Within DFT (r2SCAN), Ag$_{5}$Ge in C2/m, no. 12 is found to have a lowest optical phonon at the zone centre (negative if imaginary) of 61.57 cm⁻¹. Within PET-OMat-S (machine-learned potential), Ir$_{3}$Rh in Pm$\bar{3}$m, no. 221 (remark: without LO-TO splitting) is found to have a top optical phonon of 199 cm-1. Within PBEsol+D3, BBr3 in P63/m (at 2 GPa) is found to have a theoretical band gap of 3.15 eV. Within rSCAN, PdPt$_{3}$Ge$_{4}$ in Pm, no. 6 is found to have a theoretical band gap of 0.00 eV. In$_{3}$GaSe$_{3}$S in R3m, no. 160 (strained +4.5% in shear between [1$\bar{1}$00] and [0001]) was studied in r²SCAN+D3(BJ), where its energy relative to the unstrained cell equals 1.284 meV/atom and its shear stress equals 0.292 GPa. Within DFT (r2SCAN), InGa$_{2}$P$_{2}$As in Imm2, no. 44 (remark: without LO-TO splitting) is found to have a top optical phonon of 368 cm-1. Within DFT (PBEsol), CaAs2 in P21/m (remark: doubtful: differences from other cells or methods may come from unequal k-meshes, smearings or other settings) is found to have a lowest optical phonon at the zone centre (negative if imaginary) of 70.51 cm⁻¹. Within hybrid DFT (HSE06), ZrTi3Si2Ge2 in Pm is found to have a density of states within about 0.2 eV of the Fermi level of 0.289 states/eV per atom. Within MACE-MPA-0 (machine-learned potential), Cd$_{6}$STe$_{5}$ in P$\bar{3}$m1, no. 164 is found to have a bulk modulus of 45 GPa. MgCdHgTe$_{3}$ in Cm, no. 8 was studied in DFT (r2SCAN), where its lattice constant a equals 15.30 Å, its lattice constant b equals 4.633 Å, its lattice constant c equals 6.513 Å, its density equals 5.724 g/cm³, its mean distance to the nearest neighbour equals 2.810 Å and its β of the conventional cell equals 115.2 °. Na4H3F in I4/mmm was studied in DFT (PBEsol), where its lowest optical phonon at the zone centre (negative if imaginary) equals 142.3 cm⁻¹. Within MS2, NaLiSe in P4/nmm, no. 129 is found to have a theoretical band gap of 3.13 eV.